crystal & space group & functional & result \\
\hline
intermetallic Sc$_2$Zn$_{17}$ & R$\bar{3}$m & DFT-r2SCAN & unscreened intraband plasma energy 4.24 eV; ħω of the lowest plasmon 12.67 eV; solar absorptance α$_s$ (opaque) 36 %; T$_{lum}$ (film thickness 10 nm) 15 %; spectral width of the indefinite-permittivity range 0.00 eV; mean imaginary dielectric constant ε₂ due to interband transitions at wavelengths of 800 to 2500 nm 50 \\
intermetallic CaAu$_{10}$Sn & Pmmm & DFT-r2SCAN & unscreened intraband plasma energy 4.76 eV; lowest bare plasma energy over all polarisations 4.06 eV; plasmonic figure of merit −ε′/ε″ at 633 nm 0.76; solar absorptance α$_s$ (opaque) 33 %; T$_{lum}$ (film thickness 10 nm) 35 %; spectral width of the indefinite-permittivity range 0.00 eV \\
intermetallic Ag$_4$ZnIn & C2/m & DFT-r2SCAN & unscreened intraband plasma energy 7.62 eV; lowest bare plasma energy over all polarisations 7.03 eV; plasmonic figure of merit −ε′/ε″ at 633 nm 1.4; solar absorptance α$_s$ (opaque) 21 %; T$_{lum}$ (film thickness 10 nm) 31 %; spectral width of the indefinite-permittivity range 0.00 eV \\
intermetallic Ba$_2$Ag$_3$Zn$_2$ & Cmcm & DFT-r2SCAN & unscreened intraband plasma energy 3.33 eV; lowest bare plasma energy over all polarisations 2.98 eV; ħω of the lowest plasmon 7.81 eV; plasmonic figure of merit −ε′/ε″ at 633 nm 0.77; solar absorptance α$_s$ (opaque) 34 %; T$_{lum}$ (film thickness 10 nm) 37 % \\
intermetallic MgGa$_4$Al$_4$ & I4/mmm & DFT-r2SCAN & unscreened intraband plasma energy 10.19 eV; lowest bare plasma energy over all polarisations 9.85 eV; ħω of the lowest plasmon 14.42 eV; plasmonic figure of merit −ε′/ε″ at 633 nm 2.3; solar absorptance α$_s$ (opaque) 10 %; T$_{lum}$ (film thickness 10 nm) 8 % \\
intermetallic Zr$_4$Ni$_3$Pd & Pmm2 & DFT-r2SCAN & unscreened intraband plasma energy 3.39 eV; lowest bare plasma energy over all polarisations 3.07 eV; ħω of the lowest plasmon 14.29 eV; solar absorptance α$_s$ (opaque) 42 %; T$_{lum}$ (film thickness 10 nm) 23 %; spectral width of the indefinite-permittivity range 0.00 eV \\
Ca2Pd4GaSb3 & P-4m2 & DFT-r2SCAN & unscreened intraband plasma energy 4.88 eV; lowest bare plasma energy over all polarisations 4.45 eV; ħω of the lowest plasmon 13.17 eV; plasmonic figure of merit −ε′/ε″ at 633 nm 0.82; solar absorptance α$_s$ (opaque) 38 %; T$_{lum}$ (film thickness 10 nm) 49 % \\
Nb7Au & P4/mmm & DFT-r2SCAN & unscreened intraband plasma energy 5.34 eV; lowest bare plasma energy over all polarisations 5.26 eV; ħω of the lowest plasmon 11.45 eV; plasmonic figure of merit −ε′/ε″ at 633 nm 0.34; solar absorptance α$_s$ (opaque) 32 %; T$_{lum}$ (film thickness 10 nm) 17 % \\
yttrium copper oxide (YCu$_3$O$_4$) & Pm$\bar{3}$n & r2SCAN+U & unscreened intraband plasma energy 2.03 eV; ħω of the lowest plasmon 1.32 eV; width of the transparency window above the plasmon 1.22 eV; solar absorptance α$_s$ (opaque) 74 %; T$_{lum}$ (film thickness 10 nm) 92 %; mean imaginary dielectric constant ε₂ due to interband transitions at wavelengths of 800 to 2500 nm 3.3 \\
BaAuIn2Al & I4mm & DFT-r2SCAN & unscreened intraband plasma energy 5.22 eV; lowest bare plasma energy over all polarisations 4.82 eV; ħω of the lowest plasmon 10.96 eV; plasmonic figure of merit −ε′/ε″ at 633 nm 0.45; solar absorptance α$_s$ (opaque) 38 %; T$_{lum}$ (film thickness 10 nm) 30 % \\
Sc2AuAl2 & P4/mbm & DFT-r2SCAN & unscreened intraband plasma energy 2.94 eV; lowest bare plasma energy over all polarisations 2.70 eV; ħω of the lowest plasmon 13.37 eV; solar absorptance α$_s$ (opaque) 47 %; T$_{lum}$ (film thickness 10 nm) 23 %; spectral width of the indefinite-permittivity range 0.00 eV \\
intermetallic NbNiRhPt & I$\bar{4}$m2 & DFT-r2SCAN & unscreened intraband plasma energy 4.57 eV; lowest bare plasma energy over all polarisations 4.44 eV; ħω of the lowest plasmon 22.17 eV; solar absorptance α$_s$ (opaque) 40 %; T$_{lum}$ (film thickness 10 nm) 12 %; spectral width of the indefinite-permittivity range 0.00 eV \\
intermetallic Y$_3$CuAl$_2$ & P4/mmm & DFT-r2SCAN & unscreened intraband plasma energy 3.42 eV; ħω of the lowest plasmon 13.07 eV; solar absorptance α$_s$ (opaque) 45 %; T$_{lum}$ (film thickness 10 nm) 18 %; spectral width of the indefinite-permittivity range 0.00 eV; mean imaginary dielectric constant ε₂ due to interband transitions at wavelengths of 800 to 2500 nm 25 \\
niobium aluminum tin carbide (Nb$_4$AlSnC$_2$) & P$\bar{6}$m2 & DFT-r2SCAN & unscreened intraband plasma energy 4.67 eV; lowest bare plasma energy over all polarisations 2.02 eV; ħω of the lowest plasmon 18.24 eV; solar absorptance α$_s$ (opaque) 43 %; T$_{lum}$ (film thickness 10 nm) 26 %; spectral width of the indefinite-permittivity range 0.00 eV \\
intermetallic Pd$_6$CuZn$_2$ & Fmmm & DFT-r2SCAN & unscreened intraband plasma energy 6.16 eV; lowest bare plasma energy over all polarisations 6.05 eV; plasmonic figure of merit −ε′/ε″ at 633 nm 0.51; solar absorptance α$_s$ (opaque) 34 %; T$_{lum}$ (film thickness 10 nm) 29 %; spectral width of the indefinite-permittivity range 0.00 eV \\
scandium manganese germanide (ScMn$_3$Ge$_2$) & P6$_3$/mmc & DFT-r2SCAN & unscreened intraband plasma energy 3.02 eV; lowest bare plasma energy over all polarisations 2.86 eV; ħω of the lowest plasmon 16.00 eV; solar absorptance α$_s$ (opaque) 50 %; T$_{lum}$ (film thickness 10 nm) 28 %; spectral width of the indefinite-permittivity range 0.00 eV \\